According to r2SCAN meta-GGA, W (tungsten) (space group No. 229) (in biaxial tension in (111), equal strains in the plane, free along its normal) (remark: past the first instability in r2SCAN) has a W–W bond length (most elongated bond, biaxial strain ε = 12%) of 3.021 Å, a W–W bond length (most elongated bond, biaxial strain ε = 14%) of 3.069 Å, a W–W bond length (most elongated bond, biaxial strain ε = 16%) of 3.118 Å, a W–W bond length (most elongated bond, biaxial strain ε = 18%) of 3.166 Å, a W–W bond length (most elongated bond, biaxial strain ε = 20%) of 3.214 Å and a W–W bond length (most elongated bond, biaxial strain ε = 22%) of 3.263 Å.